Computed values

* trigonal At3Cs2K in P-3m1: DFT-r2SCAN (remark: without LO-TO splitting) highest Γ-point phonon frequency 102 cm^-1
* rhombohedral F6MoRb in R-3: PET-OMat-S (machine-learned potential) lowest optical phonon frequency at Γ (imaginary shown as negative) 61.70 cm^-1
* monoclinic Ca2Ge3Pd2Ru2Si in C2: DFT-PBEsol longitudinal wave velocity of the polycrystalline aggregate 5.352 km s⁻¹, polycrystalline shear wave velocity 3.008 km s⁻¹, θD from the mean sound velocity 383.9 K
* rhombohedral Ag2I6KLa in R3: DFT-r2SCAN (remark: without LO-TO splitting) highest Γ-point phonon frequency 133 cm^-1
* trigonal CCl2In2 in P-3m1: DFT-HSE06 theoretical minimum direct energy gap 1.763 eV, single-crystal elastic constant C11 132.4 GPa, single-crystal elastic constant C12 37.38 GPa, single-crystal elastic constant C13 0.84 GPa, single-crystal elastic constant C33 3.00 GPa, single-crystal elastic constant C44 0.18 GPa
* rhombohedral FrLuSe2 in R-3m, +0.8% biaxial strain in the (10-10) plane: DFT-PBEsol lowest optical phonon frequency at Γ (imaginary shown as negative) 42.90 cm^-1, mean high-frequency relative permittivity 6.226, direction-averaged n(0) 2.495
* rhombohedral CGe3HfSi3 in R3m: DFT-r2SCAN E_form -0.01 eV per atom
* cubic FeMn2Si in F-43m: DFT-HSE06 (remark: not the ground state; doubtful) single-crystal elastic constant C11 -5.49 GPa, single-crystal elastic constant C12 96.60 GPa, single-crystal elastic constant C44 -135.2 GPa
* trigonal CaO6TeZr in P312: optPBE-vdW theoretical minimum direct energy gap 2.697 eV
* CoTe in P63/mmc: DFT-r2SCAN volume 17.2 A^3/atom
* orthorhombic Cu2GeHgS2Te2 in Fmm2, on the lattice of Cu2HgSnS2Te2: DFT-HSE06 (remark: doubtful) theoretical minimum direct energy gap 0.600 eV
* rock-salt HfN in Fm-3m: DFT (LDA) electronic density of states near the Fermi level (within about 0.2 eV) 0.287 states/eV per atom, mean magnitude of the group velocity on the Fermi surface 11.38 10⁵ m/s